Computed values

| compound | symmetry | system | method | remark | result |
|---|---|---|---|---|---|
| monoclinic Ag1 Au2 Cu2 | C2/m | - | PET-OMAD-S (machine-learned potential) | - | atomic volume 14.8 Å³/atom |
| Rb2YScS4 | P-3m1 | - | HISS | - | calculated electronic band gap 3.54 eV |
| rhombohedral Pb3 S3 Se2 Sn2 | R3m | - | r2SCAN | - | calculated electronic band gap 0.20 eV |
| tetragonal Al8 N1 P7 | P-4m2 | - | GW (G0W0@r2SCAN) | - | calculated electronic band gap 1.78 eV |
| tetragonal Mg1 S2 Zn1 | P4/mmm | - | PBEsol | - | E_form -1.02 eV per atom |
| Ta6CN5 | P-31m | - | r2SCAN | - | density 15.17 g/cc; mean nearest-neighbour distance 2.204 Å; unit cell dimension a 5.148 Å; length of lattice vector c 5.569 Å; Ta-site bond length averaged over the 6 nearest neighbours 2.210 Å |
| hexagonal Ag5 Ti1 | P-62m | - | PBEsol | - | electronic density of states near the Fermi level (within about 0.2 eV) 0.758 states/eV per atom; modulus of rigidity (Hill average) 43.81 GPa; E_VRH 117.8 GPa; elastic stiffness c11 204.0 GPa; elastic stiffness c12 109.7 GPa; elastic stiffness c13 75.43 GPa |
| tetragonal As1 Ba1 Br1 Mg1 | P4/nmm | (110) plane strained biaxially by +2% | HSE06 | - | atomic volume 30.3 Å³/atom |
| monoclinic Ga1 Mg2 Pt2 | C2/m | - | PBEsol | - | electronic density of states near the Fermi level (within about 0.4 eV) 0.320 states/eV per atom |
| CsLiS | P63/mmc | - | LDA | - | electron effective mass 0.33 m₀ |
| NaLaHf2O6 | R3 | - | SevenNet-l3i5 (machine-learned potential) | - | modulus of rigidity (Hill average) 67.83 GPa; E_VRH 175.5 GPa; elastic stiffness c11 272.8 GPa; elastic stiffness c12 115.9 GPa; elastic stiffness c13 88.34 GPa; elastic stiffness c33 181.9 GPa |
| orthorhombic Br1 H3 Si1 | Cmc21 | 4 GPa | LDA | - | minimum optical phonon frequency ω_min at the Γ point (imaginary modes negative) 51.98 cm-1 |
| orthorhombic Ge1 Mn2 Pr1 Si1 | Cmcm | - | PBEsol | doubtful | electronic density of states near the Fermi level (within about 0.4 eV) 1.667 states/eV per atom; spin polarization near EF 53.69 %; largest atomic spin magnetic moment 1.707 μB |
| monoclinic Al1 N2 Sc1 | C2/m | uniaxial [100] strain of -1% | HSE06 | - | calculated electronic band gap 1.93 eV |
| hexagonal Mo1 Ni5 | P-62m | - | RPA@r2SCAN | - | E_form -0.02 eV per atom |
| tetragonal Li1 Zn3 Zr4 | P4/mmm | - | r2SCAN+SOC | - | E_form -0.15 eV per atom |